First-principles data

## beta-Ga2O3 [C2/m], Be on Ga's site next to C on O's site, charge 0, spin 1/2, on the Ga site with 4 O at a mean 1.84 Å and the O site with 3 Ga at a mean 1.87 Å, about C1 symmetry, nucleus: Ga with 4 O at 1.83 to 1.87 Å, 4.75 Å from the atom with the most spin
r2SCAN on HSE06 geometries results
remark: this charge is never the stable one
C_Q(⁶⁹Ga): 19.2 MHz
Voronoi spin population of the atom: 0.003 electrons

## GaN (gallium mononitride), Zn_Ga-Zn_Ga complex, charge -1, spin 1/2, about Cs symmetry, nucleus: Ga with 4 N at 1.93 to 1.95 Å, 1.93 Å from the atom with the most spin
DD-PBE0 on HSE06 geometries results
C_Q(⁶⁹Ga): -3.59 MHz
Voronoi spin population of the atom: -0.003 electrons